DFT results

crystal	space group	method	formation enthalpy [eV/atom]
Mn2PtAu4	#12	r2SCAN meta-GGA	-0.30
CsRb2Pb2F7	#12	r2SCAN meta-GGA	-2.70
Sr5Ge2P6	#55	r2SCAN+rVV10	-1.01
Zr2Cu2Si3	#63	r2SCAN meta-GGA	-0.59